Simulation summary

Q: What does r²SCAN give for Y3Cu3Sb4 (space group I-43d) (temperature: 300 K)?
A: The frequency below which heat is carried in 100 nm grains (50%) is 56 cm-1 and the frequency below which heat is carried in 100 nm grains (90%) is 142 cm-1.

Task: estimate the r²SCAN result for ZrS2 (space group P2_1/m) (temperature: 300 K).
Answer: frequency below which heat is carried in 100 nm grains (50%) 89 cm-1 and frequency below which heat is carried in 100 nm grains (90%) 248 cm-1

Q: What does r2SCAN+rVV10 give for Pb2CdO2Br2 (space group C2/m) (temperature: 300 K)?
A: The frequency below which heat is carried in 100 nm grains (50%) is 43 cm-1 and the frequency below which heat is carried in 100 nm grains (90%) is 160 cm-1.

Task: estimate the r²SCAN result for Ca2BiAlO6 (space group P2_1/c) (temperature: 300 K).
Answer: frequency below which heat is carried in 100 nm grains (50%) 83 cm-1 and frequency below which heat is carried in 100 nm grains (90%) 269 cm-1

Q: What does r2SCAN+U give for W(PO4)F (space group C2/c) (temperature: 600 K)?
A: The frequency below which heat is carried in 100 nm grains (50%) is 67 cm-1 and the frequency below which heat is carried in 100 nm grains (90%) is 321 cm-1.

Q: What does r²SCAN give for CuAlCr4Se8 (space group F-43m) (temperature: 300 K)?
A: The frequency below which heat is carried in 100 nm grains (50%) is 59 cm-1 and the frequency below which heat is carried in 100 nm grains (90%) is 127 cm-1.

Q: What does r²SCAN give for Cu2GaAlSe2S2 (space group C2) (temperature: 300 K)?
A: The frequency below which heat is carried in 100 nm grains (50%) is 48 cm-1 and the frequency below which heat is carried in 100 nm grains (90%) is 96 cm-1.

Task: estimate the r2SCAN+rVV10 result for Ba2GaAsO (space group P2_1/m) (temperature: 600 K).
Answer: frequency below which heat is carried in 100 nm grains (50%) 45 cm-1 and frequency below which heat is carried in 100 nm grains (90%) 116 cm-1

Q: What does r2SCAN+U give for Mn3SiO4F2 (space group Pnma) (temperature: 300 K)?
A: The frequency below which heat is carried in 100 nm grains (50%) is 69 cm-1 and the frequency below which heat is carried in 100 nm grains (90%) is 194 cm-1.